[DFT-r2SCAN] orthorhombic AlIn3AsSb3 (space group Pmm2, No. 25): lowest optical phonon frequency at Γ (imaginary shown as negative) = 38.61 cm⁻¹